[SevenNet-0 (machine-learned potential)] RbMnVBr6 (space group P312), neutral V interstitial, 27-atom cell, from the pure elements: formation energy = -0.63 eV
[PBEsol+DMFT] NiV2Se6 (space group C2/m): maximum PM-phase persistent d-shell moment = 0.118 μB, max. instantaneous d moment = 1.812 μB
[HISS] AgIn2Sn2 (space group I4mm), (100) slab, 13.0 Å thick: computed energy band gap = 0.00 eV
[HSE06] SrCu3Si2 (space group P6_3/mmc), point defect Ge_Si, 1/12 substitution: D(E) averaged from about 0.4 eV below to about 0.4 eV above EF = 0.337 states/eV per atom